HSE06 hybrid DFT run on Sr5Ta4O15 in P-3m1 finished: net magnetic moment = 0.00 μB/atom
r2SCAN meta-GGA run on In7Te10 in R32, (21-31) surface (remark: perhaps lowered by a distortion) finished: surface energy = 0.32 J/m2
r²SCAN+DMFT at 600 K run on Ba3ZrRu2O9 in P63/mmc finished: resistivity's change with a tenth of the assumed scattering rate = 6 %, paramagnet's electronic thermal conductivity at 600 K by DMFT = 0.4 W/(m K), paramagnet's power factor at 600 K by DMFT = 0.2 μW/(cm K²)
r2SCAN meta-GGA run on B2 ScRh in Pm-3m finished: phonon-limited resistivity at 300 K along the best direction in r2SCAN, with any correction for spin-orbit coupling = 3.64 μΩ cm
r²SCAN+rVV10 run on La4Sb3S in R-3m finished: volume = 32.3 Å³/atom
r2SCAN meta-GGA run on Hf4CuSi4 in C2/m, (001) surface finished: work function = 4.14 eV
r2SCAN meta-GGA run on ErBe13 in Fm-3c finished: highest vibration at Γ, without the longitudinal shift = 716 cm⁻¹, lowest optical vibration = 120 cm⁻¹, root-mean-square frequency of the vibrations = 509 cm⁻¹
r2SCAN meta-GGA run on β-NaVO3 in Pnma finished: shear modulus = 23 GPa, Young's modulus = 57 GPa
r2SCAN meta-GGA run on HfZrTi2P2 in Pmc21 finished: shear modulus = 98 GPa, Young's modulus = 245 GPa
r2SCAN meta-GGA run on Ba3MoN3(10-11) surface in P63/m finished: work function = 2.11 eV
r2SCAN meta-GGA run on Tm4Ir7Ge6 in Im-3m (remark: 4f levels left out) finished: computed band gap = 0.00 eV
r2SCAN meta-GGA run on La3MnFeS7 in P63 finished: shear modulus = 29 GPa, Young's modulus = 75 GPa
r2SCAN meta-GGA run on ErNi2P2 in I4/mmm finished: phonon-limited resistivity at 300 K = 17.2 μΩ cm
HSE06 hybrid DFT run on Au2GaBS4 in I-4 finished: computed band gap = 1.65 eV
HSE06 hybrid DFT run on Ba2Sc2O5 in Ima2 finished: volume = 16.2 Å³/atom
r²SCAN+rVV10 run on Mn3Pd7(20-1) surface in C2/m finished: surface energy = 2.12 J/m2